Simulation summary

| Compound | Space group | System | Method | Remark | Substitution energy [eV] |
|---|---|---|---|---|---|
| 2H delafossite AuAlO2 | - | Si-on-Al substitution, sublattice concentration 1/8 | PBE | doubtful | 1.95 |
| ordered ZnTe0.25Se0.75 | P-43m | S-on-Te substitution, sublattice concentration 1/4 | r2SCAN | - | -0.93 |
| Lu3GaO6 | R-3 | Cd-on-Ga substitution (site 2 of 2), sublattice concentration 1/4 | r2SCAN | - | 4.45 |
| potassium tetrafluoroiodate (KIF4) | Fmmm | S-on-I substitution, sublattice concentration 1/4 | PBEsol | - | 0.82 |
| ordered Sn0.2Si0.8C | P3m1 | In-on-Sn substitution, sublattice concentration 1/4 | PBEsol | - | 0.71 |
| Sn3SiGe2C6 | Cm | Ga-on-Ge substitution, sublattice concentration 1/6 | RPBE | doubtful: it includes the strain energy of another functional's geometry | 0.49 |
| La3YO6 | P3m1 | N substituting for O (site 3 of 6), 1 in 18 | SevenNet-0 (machine-learned potential) | - | 4.84 |
| In3Ga2AlN6 | Cm | C-on-N substitution (next to 3 Ga and 1 In), sublattice concentration 1/18 | SevenNet-l3i5 (machine-learned potential) | - | 2.56 |